Simulation summary

## NbCrC₂(112̄0) slab (P6̄m2), 8.7-Å-thick slab
PBE results
remark: doubtful
density of states within about 0.2 eV of the Fermi energy: 0.746 states/eV per atom

## NiPd₂IrGe₂(001) slab (P4̄m2), 19.1-Å-thick slab
r2SCAN results
density of states within about 0.2 eV of the Fermi energy: 0.403 states/eV per atom

## ordered Hf₀.₅Ti₀.₅Si₂(110) slab (F222), 8.5-Å-thick slab
PBE results
density of states within about 0.2 eV of the Fermi energy: 0.583 states/eV per atom

## Fe₂AsCl (P4mm), ultrathin sheet, 2-layer-thick film
LDA results
density of states within about 0.2 eV of the Fermi energy: 0.454 states/eV per atom
spin polarization P close to the Fermi level: 42.34 %
highest spin moment of any atom: 2.505 Bohr magnetons

## ordered W₀.₅Mo₀.₅Si₂, (100) surface slab, approximately 8 Å in thickness, {001}-oriented in the parent tetragonal frame, arsenic in place of the outermost silicon
PBEsol results
density of states within about 0.2 eV of the Fermi energy: 0.704 states/eV per atom

## Li (Fm-3m), (001) surface, 19.4 Å film
revPBE results
density of states within about 0.2 eV of the Fermi energy: 0.491 states/eV per atom

## Mn2STe (R3m), (11-20) surface, 8.3 Å film
PBE results
remark: doubtful
density of states within about 0.2 eV of the Fermi energy: 0.320 states/eV per atom
spin polarization P close to the Fermi level: -22.45 %

## beta1-ZnNi (P4/mmm)
PBE results
density of states within about 0.2 eV of the Fermi energy: 0.296 states/eV per atom

## Ti₂NP(112̄0) slab (R3̄m), 6.4-Å-thick slab
LDA results
density of states within about 0.2 eV of the Fermi energy: 0.604 states/eV per atom

## SnInNi₂(110) slab (Fm3̄m), 4.5-Å-thick slab
PBE results
remark: doubtful
density of states within about 0.2 eV of the Fermi energy: 0.573 states/eV per atom

## Ga₂RuLi (Fm3̄m)
PBE results
density of states within about 0.2 eV of the Fermi energy: 0.426 states/eV per atom
average Fermi velocity: 7.012 10⁵ m/s

## 4H-NbSe₂, ultrathin sheet, 2-layer-thick film
rev-vdW-DF2 results
density of states within about 0.2 eV of the Fermi energy: 0.864 states/eV per atom

## CuAu-type BiNa(110) slab, 12.2-Å-thick slab
PBE results
density of states within about 0.2 eV of the Fermi energy: 0.616 states/eV per atom

## ordered Ta₀.₂Nb₀.₈Ru(100) slab (C2/m), 6.6-Å-thick slab
r2SCAN results
density of states within about 0.2 eV of the Fermi energy: 0.811 states/eV per atom

## tetragonal Fe₂BaAs₂(100) slab (I4/mmm), 5.9-Å-thick slab
RPBE results
remark: doubtful
density of states within about 0.2 eV of the Fermi energy: 1.181 states/eV per atom

## Al₄C₂Si(112̄0) slab (R3̄m), 8.9-Å-thick slab
PBE results
density of states within about 0.2 eV of the Fermi energy: 0.073 states/eV per atom

## ScY₂NaS₄(010) slab (C2/m), 9.7-Å-thick slab
r2SCAN results
density of states within about 0.2 eV of the Fermi energy: 0.412 states/eV per atom

## Cu₂AgNi(010) slab (P2₁/m), 4.0-Å-thick slab
PBEsol results
remark: doubtful
density of states within about 0.2 eV of the Fermi energy: 0.717 states/eV per atom

## GaLa₃(111) slab (Pm3̄m), 8.6-Å-thick slab
LDA (VWN) results
density of states within about 0.2 eV of the Fermi energy: 1.344 states/eV per atom

## Hf3Sb (P63/mmc)
r2SCAN results
density of states within about 0.2 eV of the Fermi energy: 1.140 states/eV per atom

## AuCuTe(010) slab (Cmcm), 17.7-Å-thick slab
PBEsol results
density of states within about 0.2 eV of the Fermi energy: 0.263 states/eV per atom

## Ni2Cu3 (C2/m)
r2SCAN+rVV10 results
density of states within about 0.2 eV of the Fermi energy: 0.749 states/eV per atom

## InTe (P6₃/mmc)
PBE results
density of states within about 0.2 eV of the Fermi energy: 0.361 states/eV per atom

## FeB₄(010) slab (Pnnm), 5.3-Å-thick slab
LDA results
density of states within about 0.2 eV of the Fermi energy: 0.497 states/eV per atom
spin polarization P close to the Fermi level: -11.91 %
highest spin moment of any atom: 0.188 Bohr magnetons